Simulation summary

Co3GePd3Si2 (Pm) (+6.75% shear strain between [001] and [010]) was studied in revTPSS, where its density of states within about 0.2 eV of the Fermi level equals 0.660 states/eV per atom, its spin polarisation near the Fermi level equals -49.10 % and its largest spin moment on one atom equals 1.287 μB.